Simulation summary

We ran harmonic transition-state theory on rev-vdW-DF2 on RuCl2(CO)3* dissociation into RuCl2(CO)2* and CO* on Ru(0001) with 3.9 preadsorbed CH3 per nm² (1.02 nm² cell) (remark: this method missed its lab check on clean surfaces' barriers; may be too fast, as any rise to the separated fragments isn't counted) and found that its log10 of the reaction probability per collision from the gas (300 °C, if the layer doesn't block it) is 0.0. When Ir(CH2CHCH2)(CO)3* dissociation into Ir(CH2CHCH2)(CO)2* and CO* on Ir(211) with 2.2 preadsorbed CH2CHCH2 per nm² (1.82 nm² cell) is calculated with harmonic transition-state theory on rev-vdW-DF2 (remark: this method missed its lab check on clean surfaces' barriers; may be too fast, as any rise to the separated fragments isn't counted), the log10 of the reaction probability per collision from the gas (300 °C, if the layer doesn't block it) is 0.0. When *CH3CH2I → *CH2CH2I + *H on C6H6*-precovered Mo(110), 1.7 C6H6* nm⁻² (1.75 nm² cell) is calculated with harmonic transition-state theory on r²SCAN+rVV10//rev-vdW-DF2 (remark: the same calculation in rev-vdW-DF2 missed its lab check on clean surfaces' barriers; any barrier to entering the layer is left out; the saddle is mainly another motion than the bond's breaking; may be too fast, as any rise to the separated fragments isn't counted; a reactant or product has no intact minimum; further bonds break past the saddle), the log10 of the reaction probability per collision from the gas (300 °C, if the layer doesn't block it) is 0.0.